Calculated properties

CaPbF4 [P4/mmm] / optPBE-vdW / maximum phonon frequency at Γ (simulation cell) 358.4 1/cm / CaF₂–PbF₂ mixing energy (Fm3̄m endmembers as reference) 20.39 meV per atom
LiAg₃TiS₄ [P4̄3m, no. 215] / DFT-PBEsol / maximum phonon frequency at Γ (simulation cell) 367.7 1/cm / isotropic Poisson ratio (VRH) 0.334 / aggregate compressional wave velocity V_P 3.727 km/s / polycrystalline shear wave velocity 1.862 km/s / Debye temperature from elastic wave velocities 221.9 K